Simulation summary

## hydroxylated α-cristobalite SiO₂(101) (single silanols, 4.9 OH/nm²), band of the O-H stretch of weakly hydrogen-bonded OH bonded to Si (one mode per cell) at the reacting site before the step O-Ru(C5H5)* + H2O → O-Ru(OH)* + CpH (earlier: RuCp2 binds at O-H and loses Cp as CpH), in-plane cell area of 1.6 nm²
PBEsol results
remark: such values missed their lab check in r2SCAN+rVV10
harmonic wavenumber: 3491 cm-1